Compound	Space group	Case	Method	Remark	Spin-up minus spin-down p occupation in the atom's PAW sphere [electrons]
alpha-GaN	-	Ga-site Nb, charge 0, spin 1, about C3v symmetry, nucleus: N with 3 Ga at 1.93 to 1.94 Å and 1 Nb at 2.07 Å, 2.07 Å from the atom with the most spin, mean of 3 alike	HSE06	-	-0.001
HfO$_4$Zr	Pc	Y-Ti pair ($\mathrm{Y_{Hf}}$–$\mathrm{Ti_{Hf}}$), polar orthorhombic phase, Hf and Zr in alternate (001) planes, charge 0, spin 1/2, about C1 symmetry, nucleus: O with 2 Hf at 2.06 to 2.13 Å and 1 Zr at 2.18 Å, 2.7 Å from the atom with the most spin	HSE06	a lower, rearranged state exists	0.032
A-type La$_2$O$_3$	-	vacancy-Ge pair ($\mathrm{Va_{O}}$–$\mathrm{Ge_{La}}$), charge 0, spin 1/2, on the O site with 4 La at a mean 2.39 Å, about Cs symmetry, nucleus: O with 5 La at 2.40 to 2.85 Å, 3.19 Å from the atom with the most spin	HSE06	this charge is never the stable one	0.016
baddeleyite (O$_2$Zr)	-	N-C pair ($\mathrm{N_{O}}$–$\mathrm{C_{O}}$), charge +2, spin 1/2, on the O site with 3 Zr at a mean 2.09 Å and the O site with 3 Zr at a mean 2.09 Å, about C1 symmetry, nucleus: N with 1 C at 1.23 Å and 3 Zr at 2.28 to 2.66 Å, part of the defect, 1.23 Å from the atom with the most spin	HSE06	-	0.104
m-HfO$_2$	-	Ta-Si pair ($\mathrm{Ta_{Hf}}$–$\mathrm{Si_{Hf}}$), charge 0, spin 1/2, about C1 symmetry, nucleus: O with 1 Si at 1.70 Å and 2 Hf at 2.13 Å, 1.7 Å from the atom with the most spin	HSE06	-	0.032
zircon-type HfO$_4$Si	-	Si-B pair ($\mathrm{Si_{Hf}}$–$\mathrm{B_{Si}}$), charge -2, spin 1/2, about Cs symmetry, nucleus: O with 1 B at 1.54 Å, 1 Si at 1.75 Å and 1 Hf at 2.20 Å, 1.75 Å from the atom with the most spin, mean of 2 alike	HSE06	-	0.024
cubic O$_3$Y$_2$	-	Ge-F pair ($\mathrm{Ge_{Y}}$–$\mathrm{F_{O}}$), charge -1, spin 1/2, on the Y site with 6 O at a mean 2.28 Å, about C1 symmetry, nucleus: O with 3 Y at 2.13 to 2.22 Å, 3.39 Å from the atom with the most spin	HSE06	-	0.008
rutile O$_2$Ti	P4$_2$/mnm	Ti-site Co, charge +2, spin 3/2, about Cs symmetry, nucleus: O with 3 Ti at 1.87 to 2.14 Å, 2.72 Å from the atom with the most spin	HSE06	a lower, rearranged state exists	0.046
monoclinic Ga$_2$O$_3$	-	vacancy-Hf pair ($\mathrm{Va_{Ga}}$–$\mathrm{Hf_{Ga}}$), charge -1, spin 1/2, on the Ga site with 4 O at a mean 1.84 Å and the Ga site with 4 O at a mean 1.84 Å, about Cs symmetry, nucleus: O with 3 Ga at 1.86 to 2.04 Å, 2.73 Å from the atom with the most spin, mean of 2 alike	HSE06	this charge is never the stable one	0.024
wurtzite AlN	P63mc	Ca on Al's site next to interstitial H, charge +1, spin 1/2, about C1 symmetry, nucleus: N with 4 Al at 1.85 to 1.90 Å, 2.82 Å from the atom with the most spin	HSE06	-	0.042
periclase (MgO)	-	Li-B pair ($\mathrm{Li_{Mg}}$–$\mathrm{B_{Mg}}$), charge +1, spin 1/2, about Cs symmetry, nucleus: O with 5 Mg at 2.13 to 2.20 Å, with the most spin	HSE06	HSE06, which gave the structure, may spread the hole too far	0.608
α-Al$_2$O$_3$	-	Zr-La pair ($\mathrm{Zr_{Al}}$–$\mathrm{La_{Al}}$), charge -1, spin 1, about C1 symmetry, nucleus: O with 2 Al at 1.72 to 1.80 Å, 1 Zr at 2.13 Å and 1 La at 2.16 Å, 2.13 Å from the atom with the most spin	HSE06	-	-0.001
wurtzite OZn	-	N-Li pair ($\mathrm{N_{O}}$–$\mathrm{Li_{Zn}}$), charge -1, spin 1/2, about C3v symmetry, nucleus: N with 3 Zn at 1.92 to 1.93 Å and 1 Li at 2.32 Å, part of the defect and with the most spin	HSE06	-	0.543
BN	F-43m	Cu on B's site, charge 0, spin 1, about C2v symmetry, nucleus: N with 4 B at 1.54 to 1.57 Å, 3.93 Å from the atom with the most spin, mean of 4 alike	HSE06	-	0.011
rutile SnO2	P42/mnm	Nb on Sn's site next to a vacancy of Sn, charge -2, spin 1/2, about C1 symmetry, nucleus: O with 2 Sn at 2.06 to 2.10 Å, with the most spin	HSE06	-	0.722
GaInO$_4$Zn	P2/m	Li-Al pair ($\mathrm{Li_{Zn}}$–$\mathrm{Al_{Zn}}$), Ga and Zn ordered in rows, charge +1, spin 1/2, about C1 symmetry, nucleus: O with 1 Ga at 1.92 Å, 1 Li at 2.01 Å and 1 Zn at 2.04 Å, with the most spin	HSE06	-	0.673
α-quartz GeO$_2$	-	Hf-F pair ($\mathrm{Hf_{Ge}}$–$\mathrm{F_{O}}$), charge 0, spin 1/2, about C1 symmetry, nucleus: O with 2 Ge at 1.74 to 1.75 Å, 3.37 Å from the atom with the most spin	HSE06	this charge is never the stable one	0.004
β-N$_4$Si$_3$	-	Si-site Bi, charge 0, spin 1/2, about Cs symmetry, nucleus: N with 2 Si at 1.67 to 1.69 Å and 1 Bi at 2.11 Å, with the most spin, mean of 2 alike	HSE06	this charge is never the stable one	0.160